First-principles data

Compound  Space group  System  Method  Remark  Calculated bandgap [eV]
Au1 Pd1 Sb2  P$\bar{3}$m1, #164  under 2 GPa  r2SCAN+rVV10  -  0.00
C$_{4}$H$_{5}$N$_{3}$O$_{5}$  P$\bar{1}$, #2  -  r2SCAN+D3(BJ)  -  2.81
F6 Mg1 Mn1 Rb2  Fm$\bar{3}$m, #225  antiferromagnetic order between adjacent (111) planes  HSE  -  6.18
Ag1 Al2 Li1 Se8 Sn2  Imm2, #44  uniaxially strained by +1% along [001]  HSE  -  0.83
Yb2AgAuIn4  Amm2  +1.5% uniaxial strain along [010]  HSE  -  0.00
PbSiGe2  Pmm2  -0.75% biaxial strain in the (001) plane  r²SCAN  -  0.00
Pb2ZnS2Se  Cmc21  -1.5% biaxial strain in the (001) plane  r²SCAN  -  1.17
C2 N2 Ta1 W3  Cm, #8  uniaxially strained by +1.6% along [001]  GGA-PBEsol  -  0.00
Al1 H12 N1 Si3  R3m, #160  -  GW (G₀W₀@HSE06)  -  7.54
Bi3 Ni1 Pt1  P2$_{1}$/m, #11  uniaxial ε_[001] = +1.5%, ε$_{⊥}$ = 0  HSE  -  0.00
Ir1 Mn3 Rh1 Te8  Cm, #8  under 4 GPa  HSEsol  doubtful: it relaxed to a cell whose proportions differ from the given one's by over 8%  0.00
cubic perovskite BaNbO$_{3}$  Pm$\bar{3}$m, #221  -  LAK  -  0.00
Ga1 Ge1 V4  P4/mmm, #123  -  GGA-PBEsol  -  0.00
C1 N4 Ta3 W2  P3m1, #156  in the Ta$_{3}$Zr$_{2}$CN$_{4}$ lattice  HSE  -  0.00
C$_{10}$H$_{4}$Cl$_{5}$NO$_{2}$S  P$\bar{1}$, #2  uniaxial ε_[001] = -3%, ε$_{⊥}$ = 0  HSE06+D3(BJ)  -  3.23
Ce2 O2 S1  P$\bar{3}$m1, #164  +3% equibiaxial strain in (0001), other strain components zero  GGA-PBEsol  -  0.00